With GGA-PBEsol, we obtain for Heusler Ni2MnSi a mass per unit volume of 7.495 g/cm^3, an average nearest-neighbor distance ⟨dNN⟩ of 2.434 Å, a lattice parameter along the a axis of 5.621 Å and an average distance from the Ni site to its 8 nearest neighbors of 2.434 Å.
With r²SCAN, we obtain for defect chalcopyrite Ga2HgSe4 [I-4] a mass per unit volume of 5.947 g/cm^3, an average nearest-neighbor distance ⟨dNN⟩ of 2.460 Å, a lattice parameter along the a axis of 5.811 Å, a cell parameter along the c axis of 10.85 Å and an average distance from the Hg site to its 4 nearest neighbors of 2.677 Å. In experiments on it, the density is 6.18 g/cm³ (defect chalcopyrite) and a = 5.715, c = 10.78 Å (defect chalcopyrite, 298 K).
Calculations on HfScSi [P63/mmc] with GGA-PBEsol yield a mass per unit volume of 7.741 g/cm^3, an average nearest-neighbor distance ⟨dNN⟩ of 2.750 Å, a lattice parameter along the a axis of 4.655 Å, a cell parameter along the c axis of 5.751 Å and an average distance from the Sc site to its 3 nearest neighbors of 2.688 Å.
Calculations on ZnCl2 [P42/nmc] with PBE+D3(BJ) yield a mass per unit volume of 3.133 g/cm^3, an average nearest-neighbor distance ⟨dNN⟩ of 2.290 Å, a lattice parameter along the a axis of 3.678 Å, a cell parameter along the c axis of 10.68 Å and a smallest separation between any zinc atom and another atom of 2.290 Å. Experimentally, ZnCl2 (P42/nmc) has a density of 3.09 g/cm³ (β, calculated from lattice parameters) and a = 3.7, c = 10.6 Å (γ).
Calculations on NiRu2VSi4 [Pm] with GGA-PBEsol yield a mass per unit volume of 6.760 g/cm^3, an average nearest-neighbor distance ⟨dNN⟩ of 2.369 Å, a lattice parameter along the a axis of 5.616 Å, a b lattice parameter of 2.955 Å, a cell parameter along the c axis of 6.279 Å and a conventional unit cell angle β of 90.94 °.
With GGA-PBEsol, we obtain for ZnSiSb2 [R3m] a mass per unit volume of 5.110 g/cm^3, an average nearest-neighbor distance ⟨dNN⟩ of 2.578 Å, a lattice parameter along the a axis of 4.277 Å, a cell parameter along the c axis of 20.74 Å and a mean radius of the first coordination shell around the antimony site of 2.658 Å.
With GGA-PBE, we obtain for Al2CoMn [P4/mmm] a mass per unit volume of 5.639 g/cm^3, an average nearest-neighbor distance ⟨dNN⟩ of 2.496 Å, a lattice parameter along the a axis of 2.812 Å, a cell parameter along the c axis of 6.250 Å and an average distance from the Co site to its 12 nearest neighbors of 2.579 Å.
Calculations on AuCuO2 [R-3m] with GGA-PBE yield a mass per unit volume of 8.251 g/cm^3, an average nearest-neighbor distance ⟨dNN⟩ of 1.917 Å, a lattice parameter along the a axis of 3.530 Å, a cell parameter along the c axis of 16.36 Å and an average distance from the Au site to its 6 nearest neighbors of 2.235 Å.
Calculations on Y2Mo2O7 [Fd-3m] with GGA-PBEsol yield a mass per unit volume of 6.009 g/cm^3, an average nearest-neighbor distance ⟨dNN⟩ of 2.068 Å, a lattice parameter along the a axis of 10.21 Å and an average distance from the Y site to its 8 nearest neighbors of 2.392 Å. In the lab, it shows a = 10.2 Å (pyrochlore, polycrystal, approximate).
With GGA-PBEsol, we obtain for Ti2SiO6 [C222] a mass per unit volume of 2.293 g/cm^3, an average nearest-neighbor distance ⟨dNN⟩ of 1.708 Å, a lattice parameter along the a axis of 5.614 Å, a b lattice parameter of 9.370 Å, a cell parameter along the c axis of 6.053 Å and an average distance from the Ti site to its 4 nearest neighbors of 1.805 Å.
Calculations on InNbSr2O6 [Fm-3m] with GGA-PBE yield a mass per unit volume of 5.666 g/cm^3, an average nearest-neighbor distance ⟨dNN⟩ of 2.186 Å, a lattice parameter along the a axis of 8.250 Å and an average distance from the In site to its 6 nearest neighbors of 2.142 Å.
With GGA-PBEsol, we obtain for TlGaSe2 [R-3m] a mass per unit volume of 7.615 g/cm^3, an average nearest-neighbor distance ⟨dNN⟩ of 2.764 Å, a lattice parameter along the a axis of 3.807 Å, a cell parameter along the c axis of 22.51 Å and an average distance from the Ga site to its 6 nearest neighbors of 2.617 Å. Measurements on TlGaSe2 (C2/c) find a density of 6.4 g/cm³.
With GGA-PBEsol, we obtain for Sc2Sb2SeTe5 [Cm] a mass per unit volume of 5.890 g/cm^3, an average nearest-neighbor distance ⟨dNN⟩ of 2.846 Å, a lattice parameter along the a axis of 20.21 Å, a b lattice parameter of 4.109 Å, a cell parameter along the c axis of 7.180 Å and a conventional unit cell angle β of 96.69 °.
With GGA-PBEsol, we obtain for Hf2WSiO8 [Imm2] a mass per unit volume of 8.923 g/cm^3, an average nearest-neighbor distance ⟨dNN⟩ of 1.891 Å, a lattice parameter along the a axis of 6.467 Å, a b lattice parameter of 6.672 Å, a cell parameter along the c axis of 6.011 Å and an average distance from the W site to its 6 nearest neighbors of 2.021 Å.
With GGA-PBEsol, we obtain for AgTaO3 [Pm-3m] (+3% biaxial strain in the (001) plane) a mass per unit volume of 8.610 g/cm^3, an average nearest-neighbor distance ⟨dNN⟩ of 2.162 Å, a shortest O–neighbor distance in the first coordination shell of 1.955 Å, a maximum first-shell bond length around oxygen of 2.038 Å and a lattice strain perpendicular to the (001) planes of -1.211 %. In experiments on unstrained AgTaO3 (perovskite type), the density is 9.244 g/cm³ (X-ray cell volume).
With GGA-PBEsol, we obtain for MgCu2SnS4 [I-4] a mass per unit volume of 4.087 g/cm^3, an average nearest-neighbor distance ⟨dNN⟩ of 2.321 Å, a lattice parameter along the a axis of 5.424 Å, a cell parameter along the c axis of 11.00 Å and an average distance from the Cu site to its 4 nearest neighbors of 2.284 Å.